Within r²SCAN+SOC, MnRuGe (P-62m) is found to have a MAE per unit volume of 1.60 MJ/m³, a magnetic anisotropy energy (MAE) of 0.43 meV per magnetic atom, an anisotropy field of 3.6 T, a hardness parameter κ of 1.26 and an upper limit of the energy product of 252 kJ/m³.

Within r²SCAN+SOC, RbGdO₂ (No. 166) is found to have a MAE per unit volume of 0.060 MJ/m³ and a magnetic anisotropy energy (MAE) of 0.026 meV per magnetic atom.

Within r²SCAN+SOC, CaMnCuAs₂ (No. 119) is found to have a MAE per unit volume of -0.0016 MJ/m³ and a magnetic anisotropy energy (MAE) of -0.0010 meV per magnetic atom.

Within r²SCAN+SOC, Co₂Zn₂Ge (No. 127) is found to have a MAE per unit volume of -0.024 MJ/m³ and a magnetic anisotropy energy (MAE) of -0.0049 meV per magnetic atom.

Within r²SCAN+SOC, LaGdN2 (R-3m) is found to have a MAE per unit volume of -1.16 MJ/m³ and a magnetic anisotropy energy (MAE) of -0.49 meV per magnetic atom.

Sc3Mn2Ge3 (P63/mcm) was studied in r²SCAN+SOC, where its MAE per unit volume equals -0.16 MJ/m³ and its magnetic anisotropy energy (MAE) equals -0.070 meV per magnetic atom.

Within r²SCAN+SOC, CaFe₅As₃ (No. 11) is found to have a MAE per unit volume of 0.0042 MJ/m³ and a magnetic anisotropy energy (MAE) of 0.0007 meV per magnetic atom.

Within r²SCAN+SOC, CoNi2 (C2/c) is found to have a MAE per unit volume of 0.015 MJ/m³ and a magnetic anisotropy energy (MAE) of 0.0010 meV per magnetic atom.